DFT results

Compound & System & Method & Remark & C$_Q$(⁷³Ge) [MHz] & ∫(ρ↑ − ρ↓) dV over the atom's Voronoi cell [electrons] \\
\hline
quartz-type germanium(IV) oxide & Al at the Ge position (AlGe), charge 0, spin 1/2, about C1 symmetry, nucleus: Ge with 4 O at 1.71 to 1.75 Å, 3.48 Å from the atom with the most spin & r2SCAN on HSE06 geometries & HSE06, which gave the structure, may spread the hole too far & 15.5 & -0.001 \\